- tetragonal Zn3Al (I4/mmm, no. 139): LDA density of states within about 0.4 eV of the Fermi energy 0.320 states/eV per atom
- trigonal Hf2TiTe6 (P-31m, no. 162): LDA (remark: doubtful: it includes the strain energy of another functional's geometry) E_mix (ref. TiTe2 and HfTe2, both P-3m1) 9.313 meV per atom
- tetragonal La2Ni4GeP3 (P4mm, no. 99), neutral P_Ni center (next to 2 Ge and 2 P), 30 atoms per supercell, pure elements as reference: r2SCAN formation energy 1.91 eV
- rhombohedral CdInSbS (R3m, no. 160), Ag_Cd center, 1 in every 7 substituted: r2SCAN+D3(BJ)-ATM+SOC (remark: doubtful) energy of substitution 0.96 eV